GGA-PBEsol predicts that ordered In-for-Si substitution (1 per 16 Si sites) in Si (silicon) (space group Fd-3m) (charge-neutral Si15In cell with F-43m symmetry, sheared on the (111) plane in the [11-2] direction, remaining stresses relaxed to zero) (remark: not checked against measurements; earlier instabilities weren't tested) has an ideal shear strength (first maximum of the true stress) of 5.36 GPa, a shear strain (engineering) at peak stress of 28 % and a relative change in ideal shear strength τ_max vs. the pure host of -20.0 %.
HSE06 on r²SCAN geometries predicts that ZnO (zinc oxide) (space group P63mc) (WZ, (11-22)[-1-123] shear loading, other σij = 0) (remark: the same calculation in r2SCAN missed its lab check) has an estimated ideal shear strength (ISS) at the peak strain from r2SCAN of 8.70 GPa.
r²SCAN predicts that ordered Ga-for-Al substitution (1 per 2 Al sites) in AlN (aluminum nitride) (space group P63mc) (wurtzite, charge-neutral AlGaN2 cell, space group P3m1, Ga occupying entire (0001) planes, (10-10)[-12-10] shear with all other stress components relaxed) (remark: not checked against measurements; earlier instabilities weren't tested) has an ideal shear strength (first maximum of the true stress) of 20.6 GPa, a shear strain (engineering) at peak stress of 24.5 % and a relative change in ideal shear strength τ_max vs. the pure host of 3.3 %.